Computed values

DFT (PBEsol) gives the (0 1 0) facet of rubidium silver tantalum sulfide (Rb<sub>2</sub>AgTaS<sub>4</sub>) (#70) (t<sub>film</sub> = 6.8 Å) a γ<sub>surf</sub> of 0.19 J m⁻².